Simulation summary

rev-vdW-DF2 predicts that the PO adsorbate on Ru(0001) (remark: this method missed its lab check) has an E_form (ref. H₂O(g), PH₃(g), H₂(g)) of -2.06 eV.
harmonic transition-state theory on r2SCAN+rVV10//rev-vdW-DF2 predicts that *Si₂H₆ → *SiH₃SiH₂ + *H on Mo(110) predosed with chlorine to 8.9 atoms nm⁻² (in-plane cell area 1.12 nm²) (remark: the same calculation in rev-vdW-DF2 missed its lab check on clean surfaces' barriers; an adsorbed state may be short-lived; the layer rearranges into a higher form than its reference, and a lower one may exist; the barrier may be far too high, as the top wasn't joined to the reactant; getting through the layer probably has a higher barrier; no saddle, as the path falls straight to the products) has a log10 of the forward rate constant in s⁻¹ at 200 °C of 5.7, a log10 of the forward rate constant in s⁻¹ at 300 °C of 6.4 and a log10 of the forward rate constant in s⁻¹ at 400 °C of 7.0.
PBE0-D3(BJ)//ωB97X-D3(BJ) gives the gas-phase dissociation RuCpEt(CO)2 → RuCpEt(CO) + CO (remark: not checked against measurements) a bond dissociation energy (BDE) at 0 K of 1.65 eV.
rev-vdW-DF2 predicts that CH₃C* on Rh(211) (in-plane cell area 1.07 nm²) (remark: a forced packing, past saturation) has a work function Φ at 12.2 nm⁻² of 2.89 eV and an average Bader charge per adsorbate at a coverage of 12.2 nm⁻² of -0.25 e.
PBEsol at r2SCAN's lattice gives Fe on Ga's site next to P on N's site in wurtzite GaN (P63mc) (charge +1, C3v symmetry) a length of the defect's P-Fe bond of 2.122 Å.
HSE06 on r2SCAN geometries gives an O atom (bonded to 1 In, 1 Ga and 1 Zn at 1.84 to 2.09 Å) in amorphous In-Ga-Zn oxide (In:Ga:Zn = 3:1:2) (defect-free, quenched sample 1) (remark: such values missed their lab check; a learned potential made the glass) an electric quadrupole coupling constant C_Q of the O-17 nucleus of 5.77 MHz.
r2SCAN+rVV10 predicts that a surface O atom (bonded to 3 Hf; 3.2 Å below the adsorbate-free surface's top heavy atom) beside reacted InMe3 (split into C2H6In (on F) and CH3 (on Hf)) on fluorinated monoclinic HfO₂(-111) surface (18.3 F/nm²) (areal coverage of 0.76 per square nanometer) (remark: the surface is metastable, as it has a lower form; other products may be lower) has an O-Hf bond length (min) of 2.02 Å and an O-Hf bond length (max) of 2.10 Å.
harmonic transition-state theory on rev-vdW-DF2 gives the elementary step SiClF₃* → SiF₃* + Cl* at the Ni/Si-terminated (111) surface of NiSi (remark: this method missed its lab check on barriers) a log10 of the forward rate constant in s⁻¹ at 200 °C of 6.9, a log10 of the forward rate constant in s⁻¹ at 300 °C of 7.8, a log10 of the forward rate constant in s⁻¹ at 400 °C of 8.5, a log10 of the reverse rate coefficient in s⁻¹ per surface site at 300 °C, for unit coverages of the reacting species of -3.4 and a base-10 logarithm of the reactive sticking coefficient at 300 °C of -5.7.